Calculated properties

| formula | symmetry | functional | average Cu-site bond length (4 nearest neighbors) [Å] |
|---|---|---|---|
| Cu4SiCO6 | C2 | DFT (PBE) | 2.304 |